Simulation summary

We ran rVV10 on NaAgTeI6 [R3, no. 146] and found that its ΔH_f is -0.75 eV per atom. When Cs2CaZn2S4 [C2/m] is calculated with r2SCAN+SOC, the V/N is 26.7 A^3/atom. We ran PET-MAD-S 1.6 (machine-learned potential) on a neutral lanthanum interstitial in La2Pt3Zn2 [P2_1/m, no. 11] (28-atom cell, from the pure elements) and found that its formation energy is 3.02 eV. When RbMgIrCl6 [P312, no. 149] is calculated with SevenNet-l3i5 (machine-learned potential), the V/N is 28.7 A^3/atom.